Crystal	System	Functional	Remark	net Ru atom uptake per ALD cycle at 300 °C [atoms/nm²]
thermal ALD of Ru on Ru(10-15) from Ru(dmpd)2, then O2	doses: 10 Pa for 2 s then 100 Pa for 10 s, with 5 s purges, dmpd: 2,4-dimethylpentadienyl	a mean-field microkinetic model on RPBE//rev-vdW-DF2 (worse than guessing on published processes)	this model missed its lab check; every site acts as a step edge in the model; the precursor already loosens a ligand as it lands; the model has no sink for the precursor's carbon, so any that stays limits growth; saturation is unsure, as dense layers rebuild the surface; etching; that may be false, as this functional puts deposition too far uphill; etching may be this functional's error	-190